Calculated properties

Compound & Space group & Case & Theory & Result \\
\hline
In$_{5}$N$_{2}$PAs$_{2}$(11$\bar{2}$0) surface & R3m & 3.9 Å thin film & r²SCAN+SOC & calculated minimum direct band gap 1.661 eV \\
Li8Be4Sn3Ge & P-43m & - & DFT (r2SCAN) & mean atomic volume 14.1 Å³/atom \\
Ru$_{2}$GaB & C2/c & Cu on the Ru site (CuRu), on 1 of 12 sublattice sites & DFT (r2SCAN) & near-Fermi-level density of states (DOS, window half-width ≈ 0.4 eV) 0.400 states/eV per atom \\
ordered Rb$_{0.5}$K$_{2.5}$P & P3m1 & Ge on the P site (GeP) (next to 8 K and 3 Rb), on 1 of 6 sublattice sites & DFT (r2SCAN) & calculated energy separation between the highest filled and lowest empty states 0.000 eV \\
Mo$_{2}$RuNiSi$_{2}$ & R3m & neutral vacancy on the Ru sublattice (VRu), 24-atom supercell, referenced to the pure elements & DFT (PBEsol) & energy of formation 0.83 eV \\
BiSbSe3 & Pmn21 & sheet, 3 layers & SG4 & hole effective mass (harmonic mean over directions) 0.603 m_e \\
AuAg$_{2}$In & I4/mmm & neutral vacancy on the Ag sublattice (VAg), 36 atoms per supercell & hybrid DFT (HSE06) & near-Fermi-level density of states (DOS, window half-width ≈ 0.4 eV) 0.264 states/eV per atom \\
Rb$_{4}$BeP$_{2}$ & R$\bar{3}$m & - & DFT (r2SCAN) & mean atomic volume 36.2 Å³/atom \\